crystal & case & functional & ΔE$_f$ [eV/atom] \\
\hline
TiSeTe & sheet & PBE & -0.92 \\